Computed values

[rev-vdW-DF2] RuF4 adsorbed on Al-terminated RuAl(100) precovered with 7.4 C per nm², 1.07 nm² cell (remark: the surface itself rearranges; the layer rearranges into a lower form than its reference; the layer has a lower arrangement that the search missed; the search may have missed a lower arrangement of the layer): shortest bond from adsorbate Ru to surface Al = 2.77 Å, shortest bond from adsorbate F to surface Al = 1.78 Å, longest Ru-F bond length within the adsorbate = 2.15 Å